DFT results

a learned potential, on slabs that it relaxed and DFT didn't gives Cd2HfB (P-3m1, trigonal) an average surface energy of the equilibrium crystal shape from slabs relaxed with a machine-learned potential rather than DFT of 1.33 J/m², a fractional contribution of the dominant facet family to the Wulff surface area, using MLFF-relaxed rather than DFT-relaxed slabs of 41 %, a Wulff shape flatness (MLIP-relaxed slabs, no DFT relaxation) of 1.61, an equilibrium crystal shape (ECS) elongation from MLFF-relaxed slabs without DFT relaxation of 1 and a Wulff particle sphericity Ψ (surface slabs relaxed by a machine-learning force field, not DFT) of 0.89.
r2SCAN+rVV10 predicts that the (111) surface of half-Heusler MgLiP (F-43m, cubic) (remark: may be polar) has a γ_surf of 0.91 J/m².
r²SCAN predicts that the (112) surface of Al2Pt5Zr (P4/mmm, tetragonal) has a vacuum work function of 4.87 eV.
r²SCAN predicts that Sc3Na5O6F2 (R-3m, rhombohedral) has an average volume per atom of 11.7 Å^3/atom.